First-principles data

Q: What does HSE06 (relaxed in HSE06) give for a-Ga-Zn-O (Ga:Zn = 5:1) containing an H_i defect (realization no. 1 of the 174-atom cell, electron chemical potential at the CBM, atomic reference ½H$_2$) (remark: a learned potential made the glass; the activation energy is too high, to judge by measurements)?
A: The lowest formation energy plus long-range migration barrier (charge +1) is 0.87 eV.

Q: What does HSE06 (relaxed in HSE06) give for interstitial H in amorphous In-Ga-Zn oxide (In:Ga:Zn = 1:1:4) (156-atom sample no. 5, Fermi level at the conduction band minimum, against ½H2) (remark: a learned potential made the glass; the activation energy is too high, to judge by measurements)?
A: The lowest formation energy plus long-range migration barrier (charge +1) is 0.51 eV.

Q: What does r2SCAN give for amorphous indium gallium zinc oxide (In:Ga:Zn = 5:1:6 in atomic ratio) with interstitial hydrogen (realization no. 1 of the 162-atom cell, electron chemical potential at the CBM, atomic reference ½H$_2$) (remark: a learned potential made the glass; the activation energy is too high, to judge by measurements)?
A: The lowest formation energy plus long-range migration barrier (charge +1) is -0.25 eV.

Task: estimate the r2SCAN result for V_O in a-In-Ga-Zn-O (In:Ga:Zn = 10:1:1) (realization no. 3 of the 177-atom cell, electron chemical potential at the CBM, atomic reference ½O$_2$) (remark: a learned potential made the glass; not checked against measurements; corrected for the glass's own relaxation).
Answer: lowest formation energy plus long-range migration barrier (charge +2) 1.95 eV

Task: estimate the HSE06 (relaxed in HSE06) result for interstitial H in amorphous In-Ga-Zn oxide (In:Ga:Zn = 2:3:1) (174-atom sample no. 4, Fermi level at the conduction band minimum, against ½H2) (remark: a learned potential made the glass; the activation energy is too high, to judge by measurements).
Answer: lowest formation energy plus long-range migration barrier (charge +1) 0.33 eV

Task: estimate the r2SCAN result for H interstitial in low-density amorphous InGaZnO$_4$ (5.53 g/cm³) (mean over samples, Fermi level at the conduction band minimum, against ½H$_2$) (remark: a learned potential made the glass; the activation energy is too high, to judge by measurements).
Answer: lowest formation energy plus long-range migration barrier (charge +1) 0.18 eV

Task: estimate the r2SCAN result for V_O in a-In-Zn-O (In:Zn = 5:1) (realization no. 6 of the 174-atom cell, electron chemical potential at the CBM, atomic reference ½O$_2$) (remark: a learned potential made the glass; not checked against measurements).
Answer: lowest formation energy plus long-range migration barrier (charge +2) 2.55 eV

Task: estimate the r2SCAN result for a-In-Zn-O (In:Zn = 1:1) containing an H_i defect (realization no. 2 of the 162-atom cell, electron chemical potential at the CBM, atomic reference ½H$_2$) (remark: a learned potential made the glass; the activation energy is too high, to judge by measurements).
Answer: lowest formation energy plus long-range migration barrier (charge +1) -0.32 eV

Q: What does HSE06 give for a-In-Ga-O (In:Ga = 3:1) containing an H_i defect (realization no. 3 of the 180-atom cell, electron chemical potential at the CBM, atomic reference ½H$_2$) (remark: a learned potential made the glass; the activation energy is too high, to judge by measurements)?
A: The lowest formation energy plus long-range migration barrier (charge +1) is -0.09 eV.

Task: estimate the HSE06 result for interstitial H in amorphous Ga-Zn oxide (Ga:Zn = 1:1) (162-atom sample no. 1, Fermi level at the conduction band minimum, against ½H2) (remark: a learned potential made the glass; the activation energy is too high, to judge by measurements).
Answer: lowest formation energy plus long-range migration barrier (charge +1) 0.89 eV

Q: What does HISS give for V_O in a-In-Ga-Zn-O (In:Ga:Zn = 3:2:1) (realization no. 4 of the 174-atom cell, electron chemical potential at the CBM, atomic reference ½O$_2$) (remark: a learned potential made the glass; not checked against measurements; corrected for the glass's own relaxation; a lower path may be missing)?
A: The lowest formation energy plus long-range migration barrier (charge +2) is 4.26 eV.

Task: estimate the DD-PBE0 result for an O vacancy in amorphous In-Ga-Zn oxide (In:Ga:Zn = 1:4:1) (174-atom sample no. 5, Fermi level at the conduction band minimum, against ½O2) (remark: a learned potential made the glass; not checked against measurements; the highest saddle's energy is only estimated).
Answer: lowest formation energy plus long-range migration barrier (charge +2) 5.14 eV

Task: estimate the r2SCAN result for V_O in a-In-Zn-O (In:Zn = 1:5) (mean over samples, Fermi level at the conduction band minimum, against ½O$_2$) (remark: a learned potential made the glass; not checked against measurements).
Answer: lowest formation energy plus long-range migration barrier (charge +2) 2.86 eV

Task: estimate the r2SCAN result for a-Ga-Zn-O (Ga:Zn = 1:2) containing an H_i defect (realization no. 6 of the 156-atom cell, electron chemical potential at the CBM, atomic reference ½H$_2$) (remark: a learned potential made the glass; the activation energy is too high, to judge by measurements; a lower path may be missing).
Answer: lowest formation energy plus long-range migration barrier (charge +1) 0.53 eV

Q: What does DD-PBE0 give for amorphous indium gallium zinc oxide (In:Ga:Zn = 1:2:1 in atomic ratio) with interstitial hydrogen (realization no. 7 of the 171-atom cell, electron chemical potential at the CBM, atomic reference ½H$_2$) (remark: a learned potential made the glass; the activation energy is too high, to judge by measurements)?
A: The lowest formation energy plus long-range migration barrier (charge +1) is 1.05 eV.

Q: What does HSE06 (relaxed in HSE06) give for amorphous indium gallium zinc oxide (In:Ga:Zn = 2:1:2 in atomic ratio) with interstitial hydrogen (realization no. 2 of the 161-atom cell, electron chemical potential at the CBM, atomic reference ½H$_2$) (remark: a learned potential made the glass; the activation energy is too high, to judge by measurements)?
A: The lowest formation energy plus long-range migration barrier (charge +1) is 0.20 eV.

Task: estimate the HSE06 (relaxed in HSE06) result for an O vacancy in amorphous In-Ga oxide (In:Ga = 2:1) (180-atom sample no. 8, Fermi level at the conduction band minimum, against ½O2) (remark: a learned potential made the glass; not checked against measurements; the highest saddle's energy is only estimated).
Answer: lowest formation energy plus long-range migration barrier (charge +2) 2.32 eV

Q: What does HSE06 (relaxed in HSE06) give for amorphous indium gallium zinc oxide (In:Ga:Zn = 1:3:2 in atomic ratio) with interstitial hydrogen (realization no. 1 of the 168-atom cell, electron chemical potential at the CBM, atomic reference ½H$_2$) (remark: a learned potential made the glass; the activation energy is too high, to judge by measurements)?
A: The lowest formation energy plus long-range migration barrier (charge +1) is 0.67 eV.

Task: estimate the HSE06 (relaxed in HSE06) result for a-In-W-O (In:W = 14:1) containing an H_i defect (realization no. 1 of the 156-atom cell, electron chemical potential at the CBM, atomic reference ½H$_2$) (remark: a learned potential made the glass; the activation energy is too high, to judge by measurements).
Answer: lowest formation energy plus long-range migration barrier (charge +1) -0.04 eV

Q: What does HSE06 (relaxed in HSE06) give for a-Ga-Zn-O (Ga:Zn = 1:5) containing an H_i defect (realization no. 7 of the 150-atom cell, electron chemical potential at the CBM, atomic reference ½H$_2$) (remark: a learned potential made the glass; the activation energy is too high, to judge by measurements)?
A: The lowest formation energy plus long-range migration barrier (charge +1) is 0.44 eV.

Q: What does HSE06 (relaxed in HSE06) give for V_O in a-In-Ga-Zn-O (In:Ga:Zn = 2:1:1) (mean over samples, Fermi level at the conduction band minimum, against ½O$_2$) (remark: a learned potential made the glass; not checked against measurements)?
A: The lowest formation energy plus long-range migration barrier (charge +2) is 3.18 eV.

Task: estimate the HSE06 (relaxed in HSE06) result for amorphous indium gallium zinc oxide (In:Ga:Zn = 1:3:6 in atomic ratio) with interstitial hydrogen (realization no. 2 of the 154-atom cell, electron chemical potential at the CBM, atomic reference ½H$_2$) (remark: a learned potential made the glass; the activation energy is too high, to judge by measurements).
Answer: lowest formation energy plus long-range migration barrier (charge +1) 0.46 eV

Q: What does HSE06 give for a-In-Ga-O (In:Ga = 1:2) containing an H_i defect (realization no. 1 of the 180-atom cell, electron chemical potential at the CBM, atomic reference ½H$_2$) (remark: a learned potential made the glass; the activation energy is too high, to judge by measurements)?
A: The lowest formation energy plus long-range migration barrier (charge +1) is 0.65 eV.

Task: estimate the DD-PBE0 result for amorphous indium gallium zinc oxide (In:Ga:Zn = 4:1:1 in atomic ratio) with interstitial hydrogen (realization no. 4 of the 174-atom cell, electron chemical potential at the CBM, atomic reference ½H$_2$) (remark: a learned potential made the glass; the activation energy is too high, to judge by measurements).
Answer: lowest formation energy plus long-range migration barrier (charge +1) 0.23 eV

Task: estimate the r2SCAN result for V_O in a-In-Ga-Zn-O (In:Ga:Zn = 3:1:1) (realization no. 6 of the 168-atom cell, electron chemical potential at the CBM, atomic reference ½O$_2$) (remark: a learned potential made the glass; not checked against measurements; the highest saddle's energy is only estimated).
Answer: lowest formation energy plus long-range migration barrier (charge +2) 3.17 eV

Task: estimate the HSE06 result for V_O in a-In-Ga-Zn-O (In:Ga:Zn = 1:1:2) (realization no. 4 of the 162-atom cell, electron chemical potential at the CBM, atomic reference ½O$_2$) (remark: a learned potential made the glass; not checked against measurements; corrected for the glass's own relaxation).
Answer: lowest formation energy plus long-range migration barrier (charge +2) 3.60 eV

Q: What does r2SCAN give for a-In-Ga-O (In:Ga = 1:5) containing an H_i defect (realization no. 2 of the 180-atom cell, electron chemical potential at the CBM, atomic reference ½H$_2$) (remark: a learned potential made the glass; the activation energy is too high, to judge by measurements)?
A: The lowest formation energy plus long-range migration barrier (charge +1) is 0.65 eV.

Q: What does HISS give for an O vacancy in amorphous In-Ga oxide (In:Ga = 1:1) (180-atom sample no. 4, Fermi level at the conduction band minimum, against ½O2) (remark: a learned potential made the glass; not checked against measurements; corrected for the glass's own relaxation)?
A: The lowest formation energy plus long-range migration barrier (charge +2) is 4.99 eV.

Q: What does HISS give for amorphous indium gallium tin oxide (In:Ga:Sn = 4:1:1 in atomic ratio) with interstitial hydrogen (realization no. 1 of the 155-atom cell, electron chemical potential at the CBM, atomic reference ½H$_2$) (remark: a learned potential made the glass; the activation energy is too high, to judge by measurements)?
A: The lowest formation energy plus long-range migration barrier (charge +1) is 0.33 eV.

Task: estimate the DD-PBE0 result for V_O in a-In-Ga-Zn-O (In:Ga:Zn = 3:1:2) (realization no. 4 of the 168-atom cell, electron chemical potential at the CBM, atomic reference ½O$_2$) (remark: a learned potential made the glass; not checked against measurements; corrected for the glass's own relaxation).
Answer: lowest formation energy plus long-range migration barrier (charge +2) 3.72 eV

Task: estimate the DD-PBE0 result for an O vacancy in amorphous In-Zn oxide (In:Zn = 2:1) (168-atom sample no. 6, Fermi level at the conduction band minimum, against ½O2) (remark: a learned potential made the glass; not checked against measurements).
Answer: lowest formation energy plus long-range migration barrier (charge +2) 3.08 eV

Task: estimate the r2SCAN result for amorphous indium gallium zinc oxide (In:Ga:Zn = 5:1:3 in atomic ratio) with interstitial hydrogen (realization no. 5 of the 168-atom cell, electron chemical potential at the CBM, atomic reference ½H$_2$) (remark: a learned potential made the glass; the activation energy is too high, to judge by measurements).
Answer: lowest formation energy plus long-range migration barrier (charge +1) -0.12 eV